Computed values

Calculations on the etch step (*O)2SiF(OH) + HF(g) → (*O)2SiF2 + H2O(g) (HF replacing OH) on amorphous SiO₂ surface with an OH density of 4.1 nm⁻² (site with one Si atom initially bonded to one F (1.59 Å) and three O (1.59, 1.61, 1.63 Å), 1.45 nm² surface cell) with ωB97M-V//r2SCAN+rVV10 with a CCSD(T) cluster correction (remark: r2SCAN+rVV10 missed its lab check on barriers; one patch of a glass that a learned potential made; one site of one small amorphous model; the reference surface relaxed to a lower form; the surface is metastable, as it has a lower form) yield an activation barrier (from the adsorbed state) of 1.10 eV, a transition-state energy (relative to the separated reactants) of 0.65 eV and a reverse barrier (from an intermediate) of 1.23 eV.